DFT results

## a-SiO2 with OH coverage of 4.1 nm⁻², Si atom (in C5H13O2Si; bonded to 2 O and C, and to O of the surface) of the adsorbed product of the step O-H* + Si(nPr)(OMe)3 → O-Si(nPr)(OMe)2* + MeOH, coverage 0.69 per nm²
PBEsol ΔSCF on r2SCAN+rVV10 geometries results
remark: its lab check passed, but had no case like this; one small patch, and a learned potential made the glass; the surface is metastable, as it has a lower form; the product may have lower forms
Si 2p3/2 BE (vs. E_vac of the adsorbate-free surface, one-point calibration to experiment): 107.94 eV
XPS chemical shift of Si 2p3/2 from the substrate component: -0.65 eV

## bare W(110) surface, reaction [C2H3O2]* + Mo(NMe2)4 → NMe2* + [C2H3O2]Mo(NMe2)3* (Mo(NMe2)4 = tetrakis(dimethylamido)molybdenum) at a full inhibitor layer of acetic acid (bound by AcOH → C2H3O2* + ½ H2; 7.4 per nm²), less one molecule per cell,, 1.48 nm² cell
r2SCAN+rVV10 results
remark: not checked against measurements; a structure isn't fully relaxed; from a constrained structure, not a true saddle
transition-state energy relative to the separated reactants: 5.85 eV
transition-state energy relative to the adsorbed state: 6.31 eV